Task: estimate the DFT-PBE result for TiSi$_{2}$O$_{6}$ (space group #21) (biaxial ε$_{∥}$ = +1%, (001) plane).
Answer: volume 16.1 Å³/atom

Task: estimate the rVV10 result for TiTaSe$_{2}$Te$_{2}$ (space group #187).
Answer: volume 25.6 Å³/atom

Task: estimate the PBE+D3(BJ) result for AlBP$_{2}$ (space group #187) (remark: doubtful: the cell's symmetry or starting geometry may have kept it from a lower structure).
Answer: volume 15.4 Å³/atom

Q: What does rev-vdW-DF2 give for the tin tungsten telluride SnWTe$_{4}$ (space group #187) (biaxial ε$_{∥}$ = -3%, (0001) plane)?
A: The volume is 27.2 Å³/atom.